DFT results

single Hf atom adsorbed at the B step edge (triangular microfacet) of Pd(111) | transition-state theory on r2SCAN+rVV10 with PBEsol's prefactor (remark: this method missed its lab check on barriers; the adatom is metastable, as it's lower once it enters or rearranges the surface; the slab's magnetism may be an artefact; the prefactor is assumed, and may be tenfold off) | single-path rate of adatom descent at the step via atomic exchange at 25 °C 3.8e+10 s⁻¹ | single-path rate of adatom descent at the step via atomic exchange at 100 °C 8.6e+10 s⁻¹
(Zn, Sn) co-doped layered hexagonal GaN with 16.7% Zn and 16.7% Sn on the cation sites, layers held flat, no applied stress, one SQS realization with cell contents Ga32Zn8Sn8N48 | HSE06 on r2SCAN+rVV10 geometries (remark: not checked against measurements) | valence-band-edge shift from the wurtzite phase, referenced to the anions 0.10 eV | conduction band minimum relative to that of the wurtzite phase, anion-aligned 0.07 eV
amorphous In-Ga-Zn oxide (In:Ga:Zn = 3:2:1), O atom (bonded to 4 In; 2.55 Å from the defect) at interstitial H (charge -1; as a hydroxyl; nearest metals Ga at 2.5 Å, In at 2.7 Å, In at 2.9 Å, In at 2.9 Å and In at 3.0 Å) | LAK on r2SCAN geometries (remark: such values missed their lab check; a learned potential made the glass; it may ionize in a larger cell; metals trap two of the electrons, and in HSE06 such forms are almost never as stable as charge +1; includes a lasting rearrangement of the glass) | oxygen-17 quadrupolar coupling C_Q -2.89 MHz
V_O in a-In-Ga-O (In:Ga = 1:5), sample #7, 180 atoms | HSE06 (relaxed in HSE06) + transition-state theory with r2SCAN prefactors (remark: a learned potential made the glass; not checked against measurements; the highest saddle's energy is only estimated) | log D (base 10, D in cm²/s) for the +2 charge state at 100 °C -19.0 | log D (base 10, D in cm²/s) for the +2 charge state at 200 °C -15.6
amorphous In-Ga oxide (In:Ga = 1:1), Ga atom (with a share of the trapped electrons; neighbours O at 1.86, 1.87 and 1.91 Å; nearest metal In at 2.60 Å; 4.75 Å from the defect) at interstitial H (charge -1; as a hydroxyl; nearest metals In at 2.4 Å, Ga at 2.6 Å, In at 2.8 Å, Ga at 3.1 Å and Ga at 3.3 Å) | HSE06 on r2SCAN geometries (remark: such values missed their lab check; a learned potential made the glass; metals trap two of the electrons, and in HSE06 such forms are almost never as stable as charge +1) | C_Q(⁷¹Ga) -9.0 MHz | EFG asymmetry parameter η 0.55
gas-phase conversion of BBr3 to BBr2NHN(CH3)2 via protonolysis by (CH3)2NNH2 with release of HBr | ωB97M-V//ωB97X-D3(BJ) | Eckart tunneling correction factor for the highest transition state at 100 °C 1 | Eckart tunneling correction factor for the highest transition state at 200 °C 1 | Eckart tunneling correction factor for the highest transition state at 300 °C 1 | Eckart tunneling correction factor for the highest transition state at 400 °C 1
Si–O bond cleavage in Si(OH)3-OTi(OH)3 (titanium silicate cluster model) by HF2⁻ in aqueous solution, 3 additional explicit H₂O, etchant at 1 mol L⁻¹, associative reaction path | ωB97M-V/SMD//B3LYP-D4 (remark: this method missed its lab check; includes the metal's uptake of water; the metal may hold too few waters; forms with a further bridge, which can be much lower, were left out) | G(reactant complex) − G(separated reactants) at 25 °C -12.5 kJ/mol | ΔG‡(TS1) vs. separated reactants (Si–F formation, 25 °C) 22.2 kJ/mol | Gibbs energy of the addition intermediate at 25 °C measured from the isolated reactants -3.1 kJ/mol | Gibbs energy of the Si–O cleavage transition state (TS2) at 25 °C measured from the reactants at infinite separation 17.0 kJ/mol | Gibbs energy ΔG of the post-reactive complex relative to the reactants at infinite separation (25 °C) -2.5 kJ/mol
monoclinic zirconium dioxide (P2_1/c), gold incorporated on the zirconium sublattice, charge -2, spin 1/2, about C1 symmetry, nucleus: O with 4 Zr at 2.11 to 2.28 Å, 4.49 Å from the atom with the most spin | DFT-HSE06 | oxygen-17 hyperfine interaction tensor eigenvalue closest to zero -2.87 MHz | principal component of A(¹⁷O) with the second-largest magnitude -2.92 MHz | ¹⁷O HFC principal value Aii (greatest in magnitude) -7.50 MHz | core correction A1c to the ¹⁷O Fermi-contact hyperfine coupling 1.13 MHz